First-principles data

Formula, Symmetry, Theory, Remark, "EMFP at 295 K, ∥ a (ρλ product / phonon-limited resistivity) [nm]", "Phonon-limited electron mean free path at 295 K along the c axis, calculated as ρλ divided by the phonon-limited resistivity [nm]", "Electron mean free path along [100], weighted by contribution to the current, at 295 K [nm]", c-axis electron mean free path at 295 K (current-weighted average) [nm]
SnCu₃, P6₃/mmc, PBEsol + Boltzmann transport, the same calculation in r2SCAN missed its lab check, 13.4, 15.9, 14.0, 16.9
Ni₂CaGe₂, I4/mmm, r²SCAN + Boltzmann transport, this method missed its lab check, 4.66, 7.16, 5.29, 7.70